With HSE06 ΔSCF on r²SCAN geometries, we obtain for F on O's site next to Ge on Al's site in alpha-Al2O3 in R-3c (charge 0, atom: Al with 5 O at 1.80 to 1.99 Å and 1 F at 1.91 Å, 1.9 Å from the defect) (remark: such values missed their lab check, which had only other elements) a core-level Al 2p binding-energy shift (relative to the perfect crystal) of 0.42 eV.